Simulation summary

Formula & Space group & Case & Theory & Remark & Result \\
\hline
rutile TiO2 & P4_2/mnm, tetragonal & Tc dopant on a Ti site, net spin 2 μB at charge +1 and 3 μB at charge 0 & r²SCAN & depends on the cell's size; this method missed its lab check & charge-state transition level (1+/0) referenced to the VBM 0.97 eV; charge-state transition level (1+/0) under the CBM 1.25 eV \\
zinc-blende ZnS(110), with one H2S for each top Zn, a third of them split into SH and H & - & band of the scissor of SH2 bonded to Zn (3 modes per cell) at the reacting site before the step S-H* + MoO2Cl2 → S-MoO2Cl* + HCl, 1.2 nm² cell & r2SCAN+rVV10 & not checked against measurements & infrared intensity per cell for polarization perpendicular to the surface 4.5 km/mol \\
HfZrO4 & Pc, monoclinic & complex formed by a Sr dopant on a Hf site and an Y dopant on a Hf site, polar orthorhombic phase, Hf and Zr in alternate (001) planes, charge 0, spin 1/2, about C1 symmetry, nucleus: Y with 8 O at 2.11 to 2.53 Å, part of the defect, 4.35 Å from the atom with the most spin & PBEsol on HSE06 geometries & a lower, rearranged state exists; the isotropic part lacks core polarization & isotropic part of the ⁸⁹Y hyperfine tensor 0.13 MHz; anisotropic ⁸⁹Y hyperfine parameter b (A∥ = a + 2b) -0.55 MHz \\
Al(iPr-amd)I2 adsorbed on Al/Cu-terminated η2-CuAl(001) (axes b < c < a) & - & iPr-amd: N,N'-diisopropylacetamidinate & r2SCAN+rVV10//rev-vdW-DF2 & the same calculation in rev-vdW-DF2 missed its lab check; some starts fell apart, so it may be short-lived & adsorption energy, with more negative values meaning stronger binding -2.07 eV; formation energy E_f with respect to solid aluminum and gaseous CH4, NH3, HI and H2 1.90 eV \\